Within r²SCAN, W at the coincidence-site interface joining Mo(110) to TiN(001) (interfacial solute density of one atom per 0.84 nm², 12:10 surface cells in coincidence at 26.2°, TiN side strained by -1.9% and -4.1%) (remark: not checked against measurements; an idealized interface, with no sites tried inside the TiN; the fracture surfaces are metastable) is found to have a surface segregation energy, substitutional solute in bulk Mo to the TiN fracture surface, negative if bound of 5.38 eV. Within r²SCAN, Ag at the Σ7 (321)[-111] STGB of bcc Mo (A = 0.93 nm² per solute) (remark: not checked against measurements) is found to have a surface segregation energy from a substitutional site in bulk Mo, solute at its most stable site on either fracture surface (negative if bound) of -2.29 eV. Mg at the Mo(110)/Ru(0001) coincidence interface (A = 1.05 nm² per solute, coincidence lattice of 15:16 surface meshes, azimuthal rotation 24.7°, Ru strained by 3% and 0.9%) was studied in r²SCAN (remark: not checked against measurements; an idealized interface, with no sites tried inside the Ru), where its ΔE_seg (free surface) for a solute moving from a bulk Mo substitutional site onto the Mo fracture surface, negative if bound equals -1.30 eV. Within r²SCAN, Re at the Mo(110)/TaN(0001) coincidence interface with Ta-terminated WC-type TaN (interfacial solute density of one atom per 1.05 nm², 15:14 surface cells in coincidence at 0.4°, TaN side strained by 1.4% and -0.7%) (remark: not checked against measurements; an idealized interface, with no sites tried inside the TaN; the host has moments that may be an artifact) is found to have a ΔE_seg (free surface) for a solute moving from a bulk Mo substitutional site onto the Mo fracture surface, negative if bound of -0.01 eV. zinc at the coincidence-lattice interface of molybdenum (110) with the aluminum-terminated (0001) face of α-phase Al2O3 (interfacial solute density of one atom per 0.77 nm², 11:4 surface cells in coincidence at 7.1°, Al2O3 side strained by 2.4% and -3.9%) was studied in r²SCAN (remark: not checked against measurements; an idealized interface, with no sites tried inside the Al2O3; the cell's two interfaces act on each other across the thin layer), where its ΔE_seg (free surface) for a solute moving from a bulk Mo substitutional site onto the Mo fracture surface, negative if bound equals -1.66 eV. Cu at the coincidence interface of Mo(110) with O-terminated α-quartz SiO2(0001) (one solute atom per 1.19 nm², matched at 17:6 surface cells, rotated by 4.7°, SiO2 strained by -0.9% and -4.3%) was studied in r²SCAN (remark: not checked against measurements; an idealized interface, with no sites tried inside the SiO2; the partner has distorted; the conductor would break within itself first; the fracture surfaces are metastable; the bare oxygen-rich face may have a lower form), where its ΔE_seg (free surface) for a solute moving from a bulk Mo substitutional site onto the Mo fracture surface, negative if bound equals -2.41 eV. Within r²SCAN, Ta at the coincidence interface of Mo(110) with Si-terminated 3C-SiC(111) (one solute atom per 0.84 nm², matched at 6:5 surface cells, rotated by 19.5°, SiC strained by 2.3% and 0.2%) (remark: not checked against measurements; an idealized interface, with no sites tried inside the SiC) is found to have a ΔE_seg (free surface) for a solute moving from a bulk Mo substitutional site onto the Mo fracture surface, negative if bound of 0.02 eV. the Mn impurity at the Mo(110)/bcc-Ta(110) coincidence-site-lattice interface (A = 0.63 nm² per solute, coincidence lattice of 9:8 surface meshes, azimuthal rotation 19.5°, Ta strained by 1.1% and 1.1%) was studied in r²SCAN (remark: not checked against measurements; an idealized interface, with no sites tried inside the Ta; an atom of the conductor has entered the other material), where its ΔE_seg (free surface) for a solute moving from a bulk Mo substitutional site onto the Mo fracture surface, negative if bound equals -1.21 eV.